CeRh2Ge2 (I4/mmm): calculated and measured properties

Lattice constant c: calculated: DFT-PBEsol 10.36 Å | lab: 10.438 Å (CeAl2Ga2 type)
Lattice constant a: calculated: DFT-PBEsol 4.107 Å | lab: 4.15 Å (ThCr2Si2 type); 4.16 Å (CeAl2Ga2 type)